Simulation summary

crystal	symmetry	case	measured	method	result
L10 PdAu	P4/mmm	-	-	WC	Drude plasma energy ħω_p averaged over directions 6.194 eV; ħω_p,ab 6.369 eV; unscreened plasma frequency along c 5.830 eV; ρ0λ averaged over transport directions 9.673 10⁻¹⁶ Ω m²; resistivity–mean free path product in the basal plane 8.668 10⁻¹⁶ Ω m²; (ρλ)_c 12.60 10⁻¹⁶ Ω m²
tetragonal LiPbN	P4_2/mmc, tetragonal	-	-	vdW-DF-C09	cell volume per atom 17.2 Å³ per atom
hexagonal BN	P-6m2, hexagonal	C at the N position (C(N)) (site 2 of 2), x_C = 12.5%	-	rev-vdW-DF2	a-axis length 2.535 Å; unit-cell parameter c 6.448 Å; ⟨d⟩ from the doped site to its 3 NNs 1.497 Å; relative change in volume per atom 1.575 %
(001) face-centered cubic Ni surface	-	thickness t = 5.2 Å	Ni (Fm-3m): mean surface energy = 1.73 J/m²	MACE-MPA-0 (machine-learned potential)	specific surface energy 2.64 J/m2
HfZrN2	P-6m2	(11-20) surface, 6.3 Å film	-	DFT (PBE)	mean NN distance 2.137 Å; extent of the slab's atomic coordinates along the surface normal 4.743 Å; shortest interatomic distance 2.067 Å
tetragonal TiCrN2	P4/mmm, tetragonal	-	-	DFT (PBEsol)	electronic DOS in a window of about ±0.2 eV centered on the Fermi energy 0.394 states/eV per atom; average vF 4.922 10⁵ m/s; spin polarization ratio near the Fermi energy 3.06 %; largest atomic spin magnetic moment 2.288 Bohr magnetons
monoclinic ZnSnAsP	Cc, monoclinic	-	-	MACE-MPA-0+D3(BJ) (machine-learned potential)	cell volume per atom 23.8 Å³ per atom
ZrGe2Si3N8	R-3m	-	-	DFT (PBEsol)	cell volume per atom 9.8 Å³ per atom